DFT (r2SCAN) predicts that the (001) surface of Zr2Ti2N3 in C2/m (10.2 Å film) has an electronic density of states near the Fermi level (within about 0.2 eV) of 0.542 states/eV per atom.
DFT (LDA) predicts that the (10-10) surface of Cu2Al in P-3m1 (14.2 Å film) (remark: doubtful: the cells may differ in a second way, such as a distortion that only some of them made, so their differences needn't come from the stated change) has an electronic density of states near the Fermi level (within about 0.2 eV) of 0.312 states/eV per atom.
N12 gives tetragonal Bi2CuY in P4/nmm (remark: doubtful) an electronic density of states near the Fermi level (within about 0.2 eV) of 0.346 states/eV per atom.
hybrid DFT (HSE06) gives the (110) surface of Hf2PdAu3 in P4mm (4.9 Å film) an electronic density of states near the Fermi level (within about 0.2 eV) of 0.541 states/eV per atom.
hybrid DFT (HSE06) gives a (001) slab of Hf$_{2}$NiC in Cmcm, no. 63 (5.1 Å film) an electronic density of states near the Fermi level (within about 0.2 eV) of 0.550 states/eV per atom.
r2SCAN+SOC gives the (001) surface of TaNbGe in Pnma (16.9 Å film) an electronic density of states near the Fermi level (within about 0.2 eV) of 0.470 states/eV per atom.
r2SCAN+rVV10 predicts that a (110) slab of RuNi$_{4}$Al$_{5}$ in P4/mmm, no. 123 (6.2 Å film) has an electronic density of states near the Fermi level (within about 0.2 eV) of 0.495 states/eV per atom.
r2SCAN+rVV10 predicts that a (110) slab of CoCu$_{2}$Al$_{2}$ in I4mm, no. 107 (8.4 Å film) has an electronic density of states near the Fermi level (within about 0.2 eV) of 0.346 states/eV per atom, an electron spin polarization in an energy window around E$_{F}$ of -18.71 % and a highest spin moment of any atom of 1.736 Bohr magnetons.
HISS predicts that a (010) slab of Sc$_{6}$Au$_{5}$Ga in Cmmm, no. 65 (14.3 Å film) (remark: doubtful) has an electronic density of states near the Fermi level (within about 0.2 eV) of 0.376 states/eV per atom.
rMS-RPBEl predicts that the (110) surface of Zr2FeIn in P4/mmm (11.1 Å film) has an electronic density of states near the Fermi level (within about 0.2 eV) of 0.660 states/eV per atom, an electron spin polarization in an energy window around E$_{F}$ of 13.73 % and a highest spin moment of any atom of 1.359 Bohr magnetons.
HSEsol predicts that a (11-20) film of Ti2O3 (about 8 Å thick, with S for the outermost O) has an electronic density of states near the Fermi level (within about 0.2 eV) of 0.214 states/eV per atom.
r2SCAN+D3(BJ) predicts that W2ReS4Se2 in Cm has an electronic density of states near the Fermi level (within about 0.2 eV) of 0.490 states/eV per atom.
hybrid DFT (HSE06) gives a (100) slab of SrFeB in P4/nmm, no. 129 (9.2 Å film) an electronic density of states near the Fermi level (within about 0.2 eV) of 0.329 states/eV per atom, an electron spin polarization in an energy window around E$_{F}$ of 12.08 % and a highest spin moment of any atom of 2.290 Bohr magnetons.
DFT (r2SCAN) predicts that Sc$_{4}$PdIn$_{3}$ in P4/mmm, no. 123 has an electronic density of states near the Fermi level (within about 0.2 eV) of 0.657 states/eV per atom.
DFT (r2SCAN) predicts that a (110) slab of OsAl in Pm$\bar{3}$m, no. 221 (8.5 Å film) has an electronic density of states near the Fermi level (within about 0.2 eV) of 0.817 states/eV per atom.
DFT (r2SCAN) predicts that a (10-10) film of Rh2In2Sn (about 8 Å thick (on the ordered crystal's own axes), with Al for the outermost In) (remark: doubtful) has an electronic density of states near the Fermi level (within about 0.2 eV) of 0.470 states/eV per atom.
SOGGA predicts that a (110) slab of NiAu$_{4}$Zn$_{3}$ in P4/mmm, no. 123 (8.8 Å film) (remark: doubtful) has an electronic density of states near the Fermi level (within about 0.2 eV) of 0.409 states/eV per atom.
hybrid DFT (HSE06) gives a (100) slab of SrRuP in P4/nmm, no. 129 (4.0 Å film) an electronic density of states near the Fermi level (within about 0.2 eV) of 0.508 states/eV per atom.
MVS gives a (100) slab of Rh$_{2}$AsBi in P2$_{1}$/c, no. 14 (7.6 Å film) an electronic density of states near the Fermi level (within about 0.2 eV) of 0.635 states/eV per atom.
hybrid DFT (HSE06) predicts that a (101) slab of CaFe$_{2}$Si$_{2}$ in I4/mmm, no. 139 (3.6 Å film) has an electronic density of states near the Fermi level (within about 0.2 eV) of 0.247 states/eV per atom and a highest spin moment of any atom of 2.621 Bohr magnetons.
hybrid DFT (HSE06) gives a (110) slab of V$_{2}$MoMn in F$\bar{4}$3m, no. 216 (10.4 Å film) an electronic density of states near the Fermi level (within about 0.2 eV) of 0.613 states/eV per atom.
hybrid DFT (HSE06) predicts that a (110) slab of SrLa$_{5}$In$_{4}$ in P4/mmm, no. 123 (11.0 Å film) has an electronic density of states near the Fermi level (within about 0.2 eV) of 0.824 states/eV per atom.
DFT-PBEsol gives a (100) slab of Ir$_{3}$Zn in I4/mmm, no. 139 (7.6 Å film) an electronic density of states near the Fermi level (within about 0.2 eV) of 0.969 states/eV per atom.
DFT (LDA) predicts that CoPt$_{3}$Ni$_{3}$ in R3m, no. 160 has an electronic density of states near the Fermi level (within about 0.2 eV) of 1.427 states/eV per atom, an electron spin polarization in an energy window around E$_{F}$ of -64.76 % and a highest spin moment of any atom of 1.806 Bohr magnetons.
r2SCAN+SOC gives YIrZn in Cmcm, no. 63 an electronic density of states near the Fermi level (within about 0.2 eV) of 0.465 states/eV per atom.
hybrid DFT (HSE06) predicts that the (001) surface of PtCu3Zn in C2/m (16.5 Å film) has an electronic density of states near the Fermi level (within about 0.2 eV) of 0.235 states/eV per atom.
r2SCAN+D3(BJ)-ATM predicts that the (110) surface of Sc2PdAg in P4/mmm (9.4 Å film) has an electronic density of states near the Fermi level (within about 0.2 eV) of 0.818 states/eV per atom.
HISS+SOC gives a (100) slab of Zr$_{4}$RhGe in I422, no. 97 (13.1 Å film) an electronic density of states near the Fermi level (within about 0.2 eV) of 0.693 states/eV per atom.
SG4 gives Sc$_{2}$NiIn$_{2}$Sn$_{4}$ in Cmmm, no. 65 an electronic density of states near the Fermi level (within about 0.2 eV) of 0.540 states/eV per atom.
DFT-PBEsol predicts that a (001) slab of BaCuGa$_{2}$ in Cmcm, no. 63 (7.1 Å film) has an electronic density of states near the Fermi level (within about 0.2 eV) of 0.759 states/eV per atom.
DFT-PBEsol predicts that the (111) surface of UGe3 in Pm-3m (7.2 Å film) has an electronic density of states near the Fermi level (within about 0.2 eV) of 1.451 states/eV per atom.
DFT-PBEsol predicts that the (100) surface of Ir3Co in Imm2 (5.4 Å film) has an electronic density of states near the Fermi level (within about 0.2 eV) of 1.653 states/eV per atom, an electron spin polarization in an energy window around E$_{F}$ of -12.44 % and a highest spin moment of any atom of 1.736 Bohr magnetons.